Computed values

* Si, substitutional aluminum dopant adjacent to a substitutional indium dopant, charge -1, spin 1/2, about C3v symmetry, nucleus: In with 3 Si at 2.52 Å and 1 Al at 2.71 Å, part of the defect, 2.71 Å from the atom with the most spin: PBEsol on HSE06 geometries net spin within the atom's Voronoi cell 0.208 electrons